Computed values

PtPBr (P3m1), sheet, 3 layers by PBE+D3(BJ) → mean distance to the closest neighbouring atom 2.483 Å, vertical distance between the top and bottom atoms 15.08 Å, mean spacing of neighbouring layers 6.016 Å
Nb-W compound NbW (Cmme), (010) face, 4.5 Å thick by PBEsol → mean distance to the closest neighbouring atom 2.654 Å, film thickness t from the outermost nuclear positions 2.289 Å, shortest nearest-neighbor distance 2.537 Å